Calculated properties

formula  space group  method  result
Ba7In3O2  Cmmm  r²SCAN+rVV10  hyperbolic bandwidth 0.00 eV; metric chroma (C*) 1; lightness L* 75; red–green coordinate a* 0.00; b* (yellowness/blueness) 1; smallest principal value of ħω_p 1.28 eV
Hf3O  R-3c  r2SCAN meta-GGA  hyperbolic bandwidth 0.00 eV; metric chroma (C*) 4; lightness L* 74; red–green coordinate a* 4; b* (yellowness/blueness) -2; smallest principal value of ħω_p 1.85 eV
Hf2AuSb3  P-4m2  r2SCAN meta-GGA  hyperbolic bandwidth 0.00 eV; metric chroma (C*) 9; lightness L* 73; red–green coordinate a* 8; b* (yellowness/blueness) 4; smallest principal value of ħω_p 2.39 eV
TiSe5  Cmcm  r²SCAN+D4  hyperbolic bandwidth 0.00 eV; metric chroma (C*) 9; lightness L* 73; red–green coordinate a* 3; b* (yellowness/blueness) 8; solar absorptivity of a planar surface 55 %
Ca2Pd2Cu  Immm  r2SCAN meta-GGA  hyperbolic bandwidth 0.00 eV; metric chroma (C*) 3; lightness L* 74; red–green coordinate a* 3; b* (yellowness/blueness) 1; smallest principal value of ħω_p 4.17 eV
ScCuSi  P-62m  r2SCAN meta-GGA  hyperbolic bandwidth 0.00 eV; metric chroma (C*) 2; lightness L* 75; red–green coordinate a* 0.00; b* (yellowness/blueness) 2; smallest principal value of ħω_p 1.79 eV
Ca2Cu12Zn5  R-3m  r2SCAN meta-GGA  hyperbolic bandwidth 0.00 eV; metric chroma (C*) 8; lightness L* 89; red–green coordinate a* 4; b* (yellowness/blueness) 7; smallest principal value of ħω_p 5.36 eV
Fe6Al2C  P4/mmm  r2SCAN meta-GGA  hyperbolic bandwidth 0.00 eV; metric chroma (C*) 5; lightness L* 76; red–green coordinate a* -1; b* (yellowness/blueness) 5; smallest principal value of ħω_p 1.46 eV
HfTa2C  Cmmm  r2SCAN meta-GGA  hyperbolic bandwidth 0.00 eV; metric chroma (C*) 2; lightness L* 77; red–green coordinate a* -1; b* (yellowness/blueness) -1; smallest principal value of ħω_p 3.52 eV
Cu6Au5Si  Immm  r2SCAN meta-GGA  hyperbolic bandwidth 0.00 eV; metric chroma (C*) 9; lightness L* 84; red–green coordinate a* 4; b* (yellowness/blueness) 8; smallest principal value of ħω_p 5.28 eV
PrNdTe  I4/mmm  r2SCAN meta-GGA  hyperbolic bandwidth 0.00 eV; metric chroma (C*) 12; lightness L* 78; red–green coordinate a* -1; b* (yellowness/blueness) 12; smallest principal value of ħω_p 2.37 eV
VCoSb  F-43m  r2SCAN meta-GGA  hyperbolic bandwidth 0.00 eV; metric chroma (C*) 4; lightness L* 74.6; red–green coordinate a* 1; b* (yellowness/blueness) -4; smallest principal value of ħω_p 1.87 eV